First-principles data

- CrMoPt2Ni12 in Cmmm, +1.5% shear strain between [001] and [010]: PBEsol average nearest-neighbor distance ⟨d<sub>NN</sub>⟩ 2.463 Å, minimum first-shell distance around Cr 2.480 Å, distance from chromium to the furthest atom in its first coordination sphere 2.563 Å
- Ga3 S1 Se3 in R-3m, no. 166: r2SCAN average nearest-neighbor distance ⟨d<sub>NN</sub>⟩ 2.454 Å, a-axis length 7.547 Å, length of lattice vector c 18.44 Å, first-shell ⟨d⟩ at the Ga site 2.558 Å
- Ba2 O6 Pb1 Te1 in C2/m, no. 12: HSE06 (remark: doubtful: two programs disagree under PBEsol) average nearest-neighbor distance ⟨d<sub>NN</sub>⟩ 2.138 Å, average of the 6 shortest interatomic distances from the Te site 1.933 Å
- C5 Nb1 Si3 Ti1 in P3m1, no. 156, uniaxial ε_[0001] = +1%, ε<sub>⊥</sub> = 0: r2SCAN average nearest-neighbor distance ⟨d<sub>NN</sub>⟩ 1.940 Å, minimum first-shell distance around Nb 2.025 Å, distance from niobium to the furthest atom in its first coordination sphere 2.188 Å
- Rh7Cd in Fm-3m, on the lattice of Rh7In: r2SCAN average nearest-neighbor distance ⟨d<sub>NN</sub>⟩ 2.727 Å, average of the 12 shortest interatomic distances from the Cd site 2.727 Å
- Li2CuPS4 in Pc, on the lattice of Li2CuSbS4: r2SCAN average nearest-neighbor distance ⟨d<sub>NN</sub>⟩ 2.223 Å, average of the 4 shortest interatomic distances from the P site 2.082 Å
- Ag1 Al3 Ni1 in Cm, no. 8, at the lattice parameters of NiAgIr<sub>3</sub>: PBEsol average nearest-neighbor distance ⟨d<sub>NN</sub>⟩ 2.513 Å, average of the 12 shortest interatomic distances from the Al site 2.723 Å
- O1 Pb2 S1 in Pmma, no. 51, at the lattice parameters of Ba<sub>2</sub>SO: r2SCAN average nearest-neighbor distance ⟨d<sub>NN</sub>⟩ 2.608 Å, average of the 6 shortest interatomic distances from the Pb site 3.003 Å